Computed values

formula & case & functional & remark & quadrupole coupling C_Q of ¹⁷O [MHz] \\
\hline
low-density amorphous InGaZnO$_{4}$ (5.53 g/cm³) & O atom (bonded to 1 In, 1 Ga and 1 Zn; 2.75 Å from the defect) at an O vacancy (charge +2; the missing O was bonded to 2 In and 1 Zn; nearest metals In at 2.2 Å, In at 2.4 Å, Zn at 2.6 Å, Zn at 3.7 Å and Zn at 3.7 Å) & LAK on r2SCAN geometries & such values missed their lab check; a learned potential made the glass & 5.11 \\